Simulation summary

Compound; Space group; System; Functional; Remark; Result
wurtzite ZnO; P63mc; Li on Zn's site, charge -1, no free-carrier scattering, 1e20 defects/cm³, averaged over directions; HSE06 (partly with r²SCAN force constants) + T-matrix and Boltzmann transport; "the same calculation in r2SCAN missed its lab check on dopants that give free carriers; the defect's scattering is probably a little low"; "lattice contribution to the thermal conductivity at 200 K 69.9 W m-1 K-1; lattice contribution to the thermal conductivity at 400 K 31.8 W m-1 K-1; lattice contribution to the thermal conductivity at 600 K 19.9 W m-1 K-1"
interstitial oxygen at an asymmetric 64° grain boundary in hexagonal close-packed ruthenium, boundary planes (8 -9 1 12)/(3 2 -5 -18); -; site ranked 151 of 159 from the most stable by a learned potential, 0.8 solute atoms per nm²; LAK + Landauer transport; the same calculation in r2SCAN missed its lab check on pure metals' clean boundaries; "change in specific resistance relative to the clean grain boundary 0.066 fΩ m²; area-normalized resistance 0.764 fΩ m²; mean reflection coefficient for electrons arriving from the (8 -9 1 12) grain 56.1 %; mean reflection coefficient for electrons arriving from the (3 2 -5 -18) grain 57.9 %; Landauer conductance divided by cross-sectional area 0.7453 ×10¹⁵ S/m²"
gaseous SO2Cl2; -; name: sulfuryl chloride; ωB97M-V without VV10//ωB97X-D3(BJ); not checked against measurements; isotropic static electronic polarizability 8.42 Å^3
InGaZnO4 with an amorphous structure; -; "O atom (of a hydroxyl; neighbours Zn at 1.94 Å (which has 4 O), In at 2.09 Å (5 O); H at 0.972 Å; 0.97 Å from the defect) at interstitial H (charge +1; as a hydroxyl; nearest metals In at 2.6 Å, Ga at 2.7 Å, Zn at 2.7 Å, Zn at 2.8 Å and Ga at 3.0 Å), 1 eV broadening, energy scale calibrated to ZnO's measured peak"; LAK with a full core hole on r²SCAN geometries; "such values missed their lab check; a learned potential made the glass"; "photon energy at which the O K-edge absorption cross section first reaches 0.25 Mb 533.14 eV; centre of gravity of the oxygen K-edge X-ray absorption spectrum over 528–548 eV 539.47 eV; X-ray energy at which the O K-edge absorption has its only peak 535.9 eV"
process RhClBr(g) + e⁻ → RhBr(g) + Cl⁺(g) + 2e⁻; -; -; CCSD(T)//ωB97X-D3(BJ); not checked against measurements; 0 K thermochemical limit for the reaction 15.98 eV
cyclo[CH(SiCl)CHCHCHCH]* dissociation to (Cp)* and SiCl* over the Si-terminated hexagonal MoSi2(10-11) surface; -; -; harmonic transition-state theory on RPBE//rev-vdW-DF2; -; "log10(k1/s⁻¹), forward step, T = 200 °C 5.1; log10(k1/s⁻¹), forward step, T = 300 °C 6.6; log10(k1/s⁻¹), forward step, T = 400 °C 7.6; log₁₀(k_−1/s⁻¹), reverse step, per site with θ = 1 for each reacting adsorbate, T = 300 °C 6.5"
polar Pca2₁ ZrO2 containing Sc on 6.25% of cation sites together with compensating O-site vacancies on 1.56% of O sites; -; (001) film at +1% biaxial strain, one quasi-random Zr30Sc2O63 cell; r²SCAN+rVV10; -; "density 5.790 g/cm³; effective polar phonon frequency ω_eff 295 cm-1"
non-crystalline Al2O3 with 7.2 surface OH groups per square nanometer; -; "bis(ethylbenzene)molybdenum adsorbed on a full inhibitor layer of (dimethylamino)trimethylsilane (bound by SiMe3(NMe2) + H* → SiC3H9* + C2H7N; 2.7 per nm²), 1.11 nm² cell"; r²SCAN+rVV10; "crowded by its periodic images; one patch of a glass that a learned potential made; the slab has a lower form"; "d_min(H_mol–H_surf) 2.07 angstrom; Δz of the precursor's Mo from the undisturbed layer's top heavy atom, positive above it 2.8 angstrom; net QTAIM (Bader) charge of the adsorbed species 0.00 e"